DFT results

Formula  Space group  Functional  Magnetic moment [μB per atom]
NiRhPdGa  F-43m  PBEsol+SOC  0.2